Calculated properties

A Pb atom occupying an Al lattice site (next to 4 P) in Al<sub>4</sub>NP<sub>3</sub> (space group Amm2) (1 in 24) was studied in r²SCAN, where its a-axis lattice constant equals 3.691 angstrom, its unit-cell edge length b equals 7.423 angstrom, its unit-cell edge length c equals 10.40 angstrom, its doped-site bond distance d<sub>avg</sub>, averaged over the 4 nearest neighbours equals 2.493 angstrom and its change in average atomic volume equals 1.214 %.
A Zn atom occupying an Ag lattice site (3-fold site) in Ag<sub>3</sub>RuCa<sub>2</sub>O<sub>6</sub> (space group C2/m) (1 in 9) was studied in r²SCAN (remark: not the ground state), where its a-axis lattice constant equals 5.743 angstrom, its unit-cell edge length b equals 10.02 angstrom, its unit-cell edge length c equals 6.467 angstrom, its doped-site bond distance d<sub>avg</sub>, averaged over the 2 nearest neighbours equals 1.827 angstrom and its change in average atomic volume equals -0.598 %.
Within r²SCAN, Ag<sub>2</sub>Ba<sub>2</sub>S<sub>2</sub>Se (space group P-1) is found to have an a-axis lattice constant of 4.462 angstrom, a unit-cell edge length b of 6.312 angstrom and a unit-cell edge length c of 7.774 angstrom.
GaPdBa (space group P6<sub>3</sub>/mmc) was studied in r²SCAN, where its a-axis lattice constant equals 4.399 angstrom and its unit-cell edge length c equals 9.773 angstrom.
Al<sub>3</sub>PdNb<sub>2</sub> (space group P6<sub>3</sub>/mmc) was studied in r²SCAN, where its a-axis lattice constant equals 5.207 angstrom and its unit-cell edge length c equals 7.957 angstrom.
Within r²SCAN, a 2D slab of SrO<sub>4</sub>Cl<sub>2</sub> is found to have an a-axis lattice constant of 5.957 angstrom and a thickness t measured between outermost atomic centres of 4.394 angstrom.
Within HSE06, In3Al2As4Sb (space group Imm2) is found to have an a-axis lattice constant of 4.252 angstrom, a unit-cell edge length b of 4.269 angstrom, a unit-cell edge length c of 30.12 angstrom, a crystal density of 4.980 g cm⁻³, a mean nearest-neighbour distance of 2.570 angstrom and a shortest interatomic contact of 2.501 angstrom.
Within r²SCAN, Sn<sub>3</sub>Ge<sub>4</sub>C (space group P3m1) is found to have an a-axis lattice constant of 4.049 angstrom, a unit-cell edge length c of 13.52 angstrom, a crystal density of 5.696 g cm⁻³, a mean nearest-neighbour distance of 2.388 angstrom and a shortest interatomic contact of 2.014 angstrom.
Within PBEsol, MgFe4Rh5 (space group P4/mmm) is found to have an a-axis lattice constant of 2.982 angstrom, a unit-cell edge length c of 15.04 angstrom, a crystal density of 9.463 g cm⁻³, a mean nearest-neighbour distance of 2.563 angstrom and a shortest interatomic contact of 2.525 angstrom.
Within PBEsol, Ti3Cu6Al (space group Amm2) is found to have an a-axis lattice constant of 4.242 angstrom, a unit-cell edge length b of 4.246 angstrom and a unit-cell edge length c of 14.59 angstrom.
An In atom occupying a Ge lattice site in thortveitite-type scandium pyrogermanate (space group C2/m) (1 in 6) was studied in HSE06, where its a-axis lattice constant equals 6.478 angstrom, its unit-cell edge length b equals 8.871 angstrom, its unit-cell edge length c equals 5.078 angstrom, its doped-site bond distance d<sub>avg</sub>, averaged over the 4 nearest neighbours equals 2.008 angstrom and its change in average atomic volume equals 3.722 %.
A N atom occupying a S lattice site (site 3 of 4) in Sn<sub>3</sub>TiS<sub>8</sub> (space group P-3m1) (1 in 24) was studied in r2SCAN+D3(BJ), where its a-axis lattice constant equals 3.591 angstrom, its unit-cell edge length c equals 23.43 angstrom, its doped-site bond distance d<sub>avg</sub>, averaged over the 3 nearest neighbours equals 2.187 angstrom and its change in average atomic volume equals -1.090 %.
SnAu<sub>6</sub>Pd (space group P-6m2) was studied in r²SCAN, where its a-axis lattice constant equals 5.821 angstrom and its unit-cell edge length c equals 4.845 angstrom.
Within HSE06, Sn substituting for Ge in Sr2GeO4 (space group P21/c) (1 in 4) is found to have an a-axis lattice constant of 5.925 angstrom, a unit-cell edge length b of 7.264 angstrom, a unit-cell edge length c of 11.22 angstrom, a doped-site bond distance d<sub>avg</sub>, averaged over the 4 nearest neighbours of 1.943 angstrom and a change in average atomic volume of 2.669 %.
The Tl_Al defect (site 2 of 3) in Y2MnPt3Al4 (space group #21) (1 in 12) was studied in r²SCAN, where its a-axis lattice constant equals 5.885 angstrom, its unit-cell edge length b equals 5.884 angstrom, its unit-cell edge length c equals 10.80 angstrom, its doped-site bond distance d<sub>avg</sub>, averaged over the 4 nearest neighbours equals 2.726 angstrom and its change in average atomic volume equals 1.748 %.
Cd<sub>2</sub>Ge<sub>2</sub>PAs<sub>3</sub> (space group C2) was studied in PBEsol, where its a-axis lattice constant equals 12.60 angstrom, its unit-cell edge length b equals 5.912 angstrom, its unit-cell edge length c equals 5.869 angstrom, its crystal density equals 5.347 g cm⁻³, its mean nearest-neighbour distance equals 2.434 angstrom and its conventional unit cell angle β equals 117.2 deg.